a-InGaZnO$_{4}$ obtained at a quenching rate of 270 K ps⁻¹, metal atom (of those within 4 Å) whose 1s level changes most at an O vacancy (charge +2)
functional: LAK ΔSCF on r²SCAN geometries
remark: not checked against measurements; a learned potential made the glass; some sites aren't minima in HSE06; some sites include a lasting rearrangement of the glass
intersite spread in the chemical shift of the In 3d photoelectron binding energy (1σ, restricted to the 14 sites where that atom is In): 0.26 eV